DD-PBE0 on HSE06 geometries gives a germanium-for-zirconium substitution neighboring a magnesium-for-zirconium substitution in m-zirconia (charge -1, spin 1/2, about C1 symmetry, nucleus: Zr with 7 O at 2.01 to 2.33 Å, 2.16 Å from the atom with the most spin) (remark: this charge is never the stable one) a CQ(⁹¹Zr) of -39.1 MHz and an integrated spin magnetization in the atom's Voronoi volume of -0.017 electrons.
r2SCAN on HSE06 geometries predicts that a lanthanum-for-hafnium substitution neighboring a tungsten-for-hafnium substitution in ordered Hf0.5Zr0.5O2 (space group Pc, no. 7) (polar orthorhombic phase, Hf and Zr in alternate (001) planes, charge -2, spin 3/2, about C1 symmetry, nucleus: Zr with 7 O at 2.08 to 2.22 Å, 3.43 Å from the atom with the most spin) (remark: not checked against measurements; the sign means little, as η is near 1) has a CQ(⁹¹Zr) of -19.5 MHz.